First-principles data

β-Si3N4 [P63/m, No. 176], point defect Pd(Si), charge -1, spin 3/2, about Cs symmetry, nucleus: N with 3 Si at 1.72 to 1.73 Å, 4.49 Å from the atom with the most spin; DD-PBE0 on HSE06 geometries (remark: the ground state is unsure); isotropic ¹⁴N hfcc 1.63 MHz; nitrogen-14 anisotropic hyperfine parameter (A∥ − a)/2 0.45 MHz; ¹⁴N nuclear quadrupole coupling constant -2.26 MHz; spin density integrated over the atom's Voronoi cell 0.023 electrons
wurtzite AlN, Mg(Al)–Be(Al), charge 0, spin 1, about C1 symmetry, nucleus: N with 1 Be at 1.70 Å, 2 Al at 1.92 to 1.95 Å and 1 Mg at 2.21 Å, 3.22 Å from the atom with the most spin; HSE06; isotropic ¹⁴N hfcc 9.98 MHz; nitrogen-14 anisotropic hyperfine parameter (A∥ − a)/2 16.6 MHz; ¹⁴N nuclear quadrupole coupling constant 5.47 MHz; nuclear quadrupole coupling asymmetry η 0.06; spin density integrated over the atom's Voronoi cell 0.738 electrons; s-projected spin magnetization within the atom's PAW sphere 0.017 electrons
wurtzite GaN, In(Ga)–Cd(Ga), charge +1, spin 1, about C1 symmetry, nucleus: N with 3 Ga at 1.94 to 1.96 Å and 1 Cd at 2.19 Å, with the most spin; HSE06; isotropic ¹⁴N hfcc 7.87 MHz; nitrogen-14 anisotropic hyperfine parameter (A∥ − a)/2 10.1 MHz; ¹⁴N nuclear quadrupole coupling constant 2.70 MHz; nuclear quadrupole coupling asymmetry η 0.14; spin density integrated over the atom's Voronoi cell 0.440 electrons; s-projected spin magnetization within the atom's PAW sphere 0.012 electrons
zinc-blende BN, zinc-on-boron substitution, charge 0, spin 1/2, about C3v symmetry, nucleus: N with 3 B at 1.50 to 1.53 Å and 1 Zn at 1.81 Å, 2.96 Å from the atom with the most spin, mean of 3 alike; r²SCAN on HSE06 geometries (remark: in a test radical the isotropic part was over 25% off the all-electron value); isotropic ¹⁴N hfcc 2.23 MHz; nitrogen-14 anisotropic hyperfine parameter (A∥ − a)/2 2.90 MHz